According to hybrid DFT (HSE06), BaTiAs$_{2}$O$_{8}$ [P-3] has a computed band gap of 4.67 eV.